crystal  space group  system  functional  remark  work function [eV]
TiPt$_2$  -  slab cut parallel to the (010) plane, about 8 Å thick, with silver in place of the outermost platinum  v2-sregTM  -  4.25
Y$_6$CuSe$_3$S$_2$(010) surface  C2/m, No. 12  film 17.8 angstroms in thickness  r2SCAN  -  2.62
ScNi$_8$P$_2$(001) surface  C2/m, No. 12  film 20.2 angstroms in thickness  HSE06  -  4.53
VPd2NiGe2  P21/m  (100) surface, 12.4 Å film  r2SCAN  -  4.61
MoAs2  Cmc21  (010) surface, 11.7 Å film  PBEsol  -  4.75
Au$_3$Ag$_4$Sn$_2$(100) surface  C2/m, No. 12  film 8.9 angstroms in thickness  PBEsol  -  4.52
ZrCuGa(100) surface  Pnma, No. 62  film 9.7 angstroms in thickness  LDA  -  4.88
L12 Pd$_3$Cu(311) surface  -  film 11.5 angstroms in thickness  r2SCAN+rVV10  -  4.93
CoCuInBi  Pmc21  (110) surface, 6.4 Å film  BEEF-vdW  -  4.18
La2Pt2Au  P4/mbm  (101) surface, 12.1 Å film  r2SCAN  -  2.69
VIr$_2$Al$_8$(001) surface  Immm, No. 71  film 11.1 angstroms in thickness  HSE06  -  4.66
ZrTi$_2$VN$_4$(11$\bar{2}$0) surface  R$\bar{3}$m, No. 166  film 7.5 angstroms in thickness  r2SCAN  -  2.96
Sc3In2Se6  C2/m  (010) surface, 11.5 Å film  LDA  -  5.10
Ta$_6$Al$_7$(10$\bar{1}$1) surface  R$\bar{3}$m, No. 166  film 13.1 angstroms in thickness  PBEsol  -  4.05
Zr$_6$CN$_2$(10$\bar{1}$0) surface  P$\bar{3}$1m, No. 162  film 19.6 angstroms in thickness  r2SCAN  -  3.06
PtAuAg2  C2/m  (010) surface, 8.5 Å film  vdW-DF3-opt2  -  4.97
PdAuCuSn2  -  (11-20) film, about 9 Å thick (on the ordered crystal's own axes), with Sb for the outermost Sn  r2SCAN  -  4.59
Mg4Cu2Zn  R-3m  (0001) surface, 14.1 Å film  LDA  -  3.52
Sc$_7$Co$_2$Se$_2$(010) surface  Imm2, No. 44  film 6.9 angstroms in thickness  PBEsol  -  3.96
MgFe$_4$Sn$_6$(001) surface  I$\bar{4}$2m, No. 121  film 9.5 angstroms in thickness  PBEsol  -  4.49
BaScAs(101) surface  P4/nmm, No. 129  film 7.9 angstroms in thickness  optB88-vdW  -  2.50
WPd$_2$Ag(110) surface  P4/mmm, No. 123  film 5.9 angstroms in thickness  r2SCAN+D3(BJ)-ATM  -  4.59
VPdTe$_4$  -  isolated sheet  r2SCAN  doubtful  4.74
Sc$_2$Zn$_2$Sn(100) surface  P4/mbm, No. 127  film 6.8 angstroms in thickness  LDA  -  3.69
Zr5Ru  C2/m  (100) surface, 5.1 Å film  PBEsol  -  3.62
Hf$_2$TaSSe$_5$  -  $\mathrm{Nb_{Ta}}$ in a sheet, on 1 of 5 sublattice sites  r2SCAN  -  5.02
Sc$_3$Zn$_2$In(110) surface  P4/mmm, No. 123  film 11.7 angstroms in thickness  HSE06  -  3.98
NiPt(001) surface  I4$_1$/amd, No. 141  film 9.5 angstroms in thickness  r2SCAN  doubtful  5.31
Ba$_6$Pd$_2$Zn(11$\bar{2}$0) surface  P$\bar{3}$1m, No. 162  film 3.9 angstroms in thickness  HISS  -  2.29
MgHfBi(100) surface  P4/nmm, No. 129  film 4.3 angstroms in thickness  HISS+SOC  -  3.75
Nb3Ru4Al  P4/mmm  (110) surface, 10.8 Å film  r2SCAN+SOC  -  4.39
Pd7Cu5  C2/m  (100) surface, 7.2 Å film  r2SCAN+SOC  doubtful: the cells may differ in a second way, such as a distortion that only some of them made, so their differences needn't come from the stated change  4.98